Calculated properties

## Ba2InAsS5 (Cmc21)
r²SCAN+rVV10 results
⟨q_Bader⟩(Ba): 1.49 e
⟨q_Bader⟩(In): 1.31 e
⟨q_Bader⟩(As): 0.90 e
⟨q_Bader⟩(S): -1.04 e

## Ba2CaAlSn2 (Ibam)
r2SCAN meta-GGA results
⟨q_Bader⟩(Ba): 1.13 e
⟨q_Bader⟩(Ca): 1.25 e
⟨q_Bader⟩(Al): 0.32 e
⟨q_Bader⟩(Sn): -1.92 e

## ScMo3 (Immm)
r2SCAN meta-GGA results
⟨q_Bader⟩(Sc): 1.35 e
⟨q_Bader⟩(Mo): -0.45 e

## SrCa8Rh2 (C2/m)
r2SCAN meta-GGA results
⟨q_Bader⟩(Sr): 0.14 e
⟨q_Bader⟩(Ca): 0.81 e
⟨q_Bader⟩(Rh): -3.33 e

## Zr2GaP (Cmcm)
r2SCAN meta-GGA results
⟨q_Bader⟩(Zr): 1.55 e
⟨q_Bader⟩(Ga): -1.28 e
⟨q_Bader⟩(P): -1.82 e

## RhSeF (C2/m)
r²SCAN+rVV10 results
⟨q_Bader⟩(Rh): 0.65 e
⟨q_Bader⟩(Se): 0.06 e
⟨q_Bader⟩(F): -0.71 e

## LiBaGaAs2 (C2/m)
r2SCAN meta-GGA results
⟨q_Bader⟩(Li): 0.86 e
⟨q_Bader⟩(Ba): 1.36 e
⟨q_Bader⟩(Ga): 0.60 e
⟨q_Bader⟩(As): -1.41 e

## Ba2NiNpS5 (Cmc21)
r²SCAN+rVV10 results
⟨q_Bader⟩(Ba): 1.48 e
⟨q_Bader⟩(Ni): 0.74 e
⟨q_Bader⟩(Np): 2.01 e
⟨q_Bader⟩(S): -1.14 e

## Hf2PdPt3 (Pmc21)
r2SCAN meta-GGA results
⟨q_Bader⟩(Hf): 1.90 e
⟨q_Bader⟩(Pd): -0.60 e
⟨q_Bader⟩(Pt): -1.07 e

## MgZrRhZn (F-43m)
r2SCAN meta-GGA results
⟨q_Bader⟩(Mg): 1.57 e
⟨q_Bader⟩(Zr): 1.46 e
⟨q_Bader⟩(Rh): -2.12 e
⟨q_Bader⟩(Zn): -0.91 e

## Ra2BiScO6 (Fm-3m)
r2SCAN meta-GGA results
⟨q_Bader⟩(Ra): 1.62 e
⟨q_Bader⟩(Bi): 2.57 e
⟨q_Bader⟩(Sc): 2.10 e
⟨q_Bader⟩(O): -1.32 e

## ZrMoMn4 (F-43m)
r2SCAN meta-GGA results
⟨q_Bader⟩(Zr): 1.38 e
⟨q_Bader⟩(Mo): -0.33 e
⟨q_Bader⟩(Mn): -0.26 e

## La2AuZn5 (Cmcm)
r2SCAN meta-GGA results
⟨q_Bader⟩(La): 1.50 e
⟨q_Bader⟩(Au): -1.38 e
⟨q_Bader⟩(Zn): -0.32 e

## Ca7Rh2Au2 (Imm2)
r2SCAN meta-GGA results
⟨q_Bader⟩(Ca): 1.26 e
⟨q_Bader⟩(Rh): -2.55 e
⟨q_Bader⟩(Au): -1.85 e

## V6PtAs (Pm-3)
r2SCAN meta-GGA results
⟨q_Bader⟩(V): 0.64 e
⟨q_Bader⟩(Pt): -2.33 e
⟨q_Bader⟩(As): -1.52 e

## La3CoSn (P-1)
r2SCAN meta-GGA results
⟨q_Bader⟩(La): 0.88 e
⟨q_Bader⟩(Co): -1.15 e
⟨q_Bader⟩(Sn): -1.48 e